First-principles data

Task: estimate the r2SCAN result for the Nᵢ defect in GaAs (charge +1).
Answer: Bader atomic charge at a single Ga site (distance to defect centre: 1.9 Å) 0.86 e, mean QTAIM charge q(As) of 2 atoms 1.9 Å from the centre of the defect 0.02 e, mean QTAIM charge q(Ga) of 2 atoms 3.3 Å from the centre of the defect 0.66 e, Bader atomic charge at a single As site (distance to defect centre: 3.4 Å) -0.64 e, mean QTAIM charge q(Ga) of 2 atoms 3.6 Å from the centre of the defect 0.65 e and Bader atomic charge at a single As site (distance to defect centre: 3.6 Å) -0.66 e

Task: estimate the r2SCAN on r2SCAN+rVV10 geometries result for a surface Ga atom (bonded to 3 O, and to W of the adsorbate; 1.8 Å below the adsorbate-free surface's top heavy atom) beside intact adsorbed W(CO)6 on InGaZnO₄ (amorphous, bare surface) (coverage 0.86 per nm²) (remark: one small patch, and a learned potential made the glass; a bond of the surface opens).
Answer: net Bader charge of the gallium atom in the ground state 1.47 e and final-state partial charge on Ga from Bader analysis, including the charge of the core hole 1.63 e